In experiments on unstrained S (native sulfur, Fddd), the band gap is 2.6 eV (approximate). Within r2SCAN+D4, elemental sulfur (S) (P3₁21, trigonal) ((0001) plane strained biaxially by +1.5%) is found to have a calculated energy band gap of 2.37 eV. Within DFT (PBEsol), InAl₅N₆ (P3m1, trigonal) (+1.8% shear, axes [0001] and [112̄0]) is found to have a calculated energy band gap of 1.43 eV. Within WC, GeTiN₂ (R3̄m, rhombohedral) (at 15 GPa) is found to have a calculated energy band gap of 0.00 eV. Within optB88-vdW, YHf2Ta (Pmm2) is found to have a calculated energy band gap of 0.00 eV.